{"formula": "half-Heusler TiPtGe", "sg": "F-43m", "case": "+1.6% biaxial strain in the (001) plane", "xc": "PBEsol", "remark": "without LO-TO splitting", "highest optical phonon frequency at Γ [cm-1]": 250}
{"formula": "ordered Cs₀.₅K₀.₅MgSb₀.₂₅As₀.₇₅", "sg": "I4mm", "case": "biaxially strained by +0.75% in the (001) plane", "xc": "HSE06", "volume [A^3/atom]": 31.3}
{"formula": "La1 Nb1 O6 Sr2", "sg": "Fm3̄m", "xc": "RS-DDH", "computed lowest direct bandgap [eV]": 5.182}
{"formula": "Mo3 Ti5", "sg": "Im3̄m", "xc": "MACE-MPA-0 (machine-learned potential)", "volume [A^3/atom]": 16.0}